Simulation summary

[HSE] NbVN₂ (Pmm2, orthorhombic), 1 + 1 superlattice: DOS near EF (about ±0.4 eV) = 0.073 states/eV per atom, shear modulus (VRH average) = 258.2 GPa, Young's modulus (Voigt–Reuss–Hill average) = 622.9 GPa, Poisson's ratio from the Hill-averaged bulk and shear moduli = 0.206, polycrystalline longitudinal sound velocity = 9.654 km s⁻¹, polycrystalline transverse sound velocity = 5.872 km s⁻¹
[DFT-LDA] Ta2V2WCr (P4mm): DOS near EF (about ±0.4 eV) = 1.071 states/eV per atom